Sn5AlYCa2Sr3O18 [P21/m] (gap: HSE06, wavelength: 589, thickness: 500) was studied in r²SCAN with independent particles and HSE06's gap, at long wavelengths, where its long-wave refractive index by independent particles equals 1.92 and its long-wave birefringence by independent particles equals 0.059.
Within r²SCAN with independent particles and HSE06's gap, at long wavelengths, ScHgCsSe3 [Cmcm] (gap: HSE06, wavelength: 589, thickness: 500) is found to have a long-wave refractive index by independent particles of 2.54 and a long-wave birefringence by independent particles of 0.313.